DFT results

Within r2SCAN on r2SCAN+rVV10 geometries, a substrate-free HfO₂ film 8 cation layers thick, cut parallel to the (110) plane of the tetragonal P42/nmc crystal (indexed with a = 3.6 Å, b = 3.6 Å, c = 5.2 Å, slab cell relaxed in plane, per-area values normalized to the as-cut area, no adsorbates) (remark: not checked against measurements) is found to have an absolute vacuum-level difference between the two surfaces of 0.09 eV.
a slab model of the orthorhombic Pca21 Hf₀.₅Zr₀.₅O₂ (010) surface (free-standing, 6 cation layers) (polar c axis, layer-by-layer Hf/Zr ordering, 3 adsorbed H₂O per face per 27 Å² surface unit cell) was studied in LDA on r2SCAN+rVV10 geometries (remark: not checked against measurements; some molecules are loosely bound and turn easily; sensitive to the arrangement of H), where its absolute vacuum-level difference between the two surfaces equals 0.06 eV.